DFT results

compound & system & theory & remark & isotropic ¹⁷O hyperfine constant a$_{iso}$ [MHz] & ¹⁷O hyperfine principal value (smallest in magnitude) [MHz] & intermediate-magnitude principal component of the oxygen-17 hyperfine interaction [MHz] & largest-magnitude principal value of the ¹⁷O hyperfine tensor [MHz] \\
\hline
amorphous InGaZnO$_{4}$ generated with a cooling rate of 3 K/ps & O atom (neighbours Ga at 1.87 Å (which has 4 O), Zn at 1.98 Å (4 O), In at 2.14 Å (5 O), Ga at 2.20 Å (5 O); 2.88 Å from the defect) at an O vacancy holding one H (charge 0; as H on metal; the missing O was bonded to 3 In; nearest metals In at 2.1 Å, In at 2.1 Å, In at 2.2 Å, Zn at 2.9 Å and Ga at 3.5 Å) & HSE06 on r2SCAN geometries & not checked against measurements; a learned potential made the glass; it may ionize in a larger cell; this form is never the stable one in HSE06 & -41.9 & -36.2 & -36.5 & -52.9 \\